First-principles data

Within PBEsol, Ta3SbO8F4 (Fmmm, No. 69) (remark: doubtful: the cell and its end members may not have kept one structure) is found to have a mixing energy relative to TaO2F and SbO2F in the P42/mmc structure of -33.36 meV per atom.